formula  symmetry  functional  remark  E_f [eV per atom]
HoTeH  P-6m2  PET-OMat-S (machine-learned potential)  not the ground state  -1.15
La6GdSe8  Fm-3m  r2SCAN  -  -2.26
ordered NiGe1.5Si0.5  Aem2  MS-B86bl  doubtful: it includes the strain energy of another functional's geometry  -0.23
Sr5N2SeS  Cm  PBEsol  -  -1.24
ordered Hf0.5Ti0.5Se2  Cm  BEEF-vdW  doubtful: it includes the strain energy of another functional's geometry  -1.19
Na2MnSnSe4  I-4  MACE-MPA-0 (machine-learned potential)  doubtful: it relaxed to a cell whose proportions differ from the given one's by over 8%  -0.72
ordered Ga0.875Al0.125P0.5Sb0.5  R3m  r2SCAN  -  -0.29
AgLa2O3H  Immm  r2SCAN  -  -2.22
Hf3WSi2C6  P3m1  MACE-MPA-0 (machine-learned potential)  -  -0.02
Ag8Sn  I4/mmm  LAK  doubtful: it includes the strain energy of another functional's geometry  0.10
Sr4Ni3PtIn4  Pm  LDA  doubtful: it includes the strain energy of another functional's geometry  -0.33
HfTaGaC  P-3m1  MS1  -  -0.64